First-principles data

## Cu2HgSiTe2S2 (C2)
DFT (r2SCAN) results
remark: signs depend on the cell's orientation
piezoelectric matrix element d34 (strain-charge form): -2.9 pC/N
piezoelectric matrix element d36 (strain-charge form): -8.4 pC/N

## Zn2SnSiN4 (I-4), calculated at 300 K
DFT (r2SCAN) results
phononic part of the thermal conductivity for heat flow along the crystallographic a axis: 41 W/(m·K)
lattice contribution to the b-axis thermal conductivity: 41 W/(m·K)
lattice thermal conductivity along the c axis: 42 W/(m·K)